Computed values

V2SbO6 (space group P42/mnm) / r2SCAN+U / formation energy: -2.22 eV per atom
BaPbZr2O6 (space group R3) / HSE06 / formation energy: -2.97 eV per atom